First-principles data

Task: estimate the r2SCAN-L result for V<sub>2</sub>CuGa in Ama2 (remark: doubtful).
Answer: density of states within about 0.2 eV of the Fermi level 0.909 states/eV per atom

Task: estimate the optPBE-vdW result for MnCoSb3 in Cmmm (on the lattice of MnCoBi3).
Answer: density of states within about 0.2 eV of the Fermi level 0.688 states/eV per atom, spin polarisation near the Fermi level -22.96 % and largest spin moment on one atom 3.588 μB

Q: What does mBEEF give for Sr<sub>2</sub>CoPd<sub>3</sub>Ga<sub>4</sub> in P-4m2?
A: The density of states within about 0.2 eV of the Fermi level is 0.464 states/eV per atom, the spin polarisation near the Fermi level is 5.24 % and the largest spin moment on one atom is 1.681 μB.

Task: estimate the rev-vdW-DF2+SOC result for TaTi<sub>2</sub> in Fd-3m.
Answer: density of states within about 0.2 eV of the Fermi level 1.801 states/eV per atom, largest spin moment on one atom 0.541 μB and largest orbital moment on one atom, in size 0.027 μB

Q: What does PBEsol give for Sr3LaSe4 in Cmmm?
A: The density of states within about 0.2 eV of the Fermi level is 0.276 states/eV per atom.

Q: What does LDA (VWN) give for NiPtAl2 in P4/mmm?
A: The density of states within about 0.2 eV of the Fermi level is 0.414 states/eV per atom and the mean Fermi velocity is 6.637 10⁵ m/s.

Task: estimate the HISS+SOC result for In2AsAl2P5 in I-4m2 (remark: doubtful).
Answer: density of states within about 0.2 eV of the Fermi level 0.072 states/eV per atom

Q: What does HSEsol give for TaNbPd<sub>6</sub> in P-6m2?
A: The density of states within about 0.2 eV of the Fermi level is 0.385 states/eV per atom.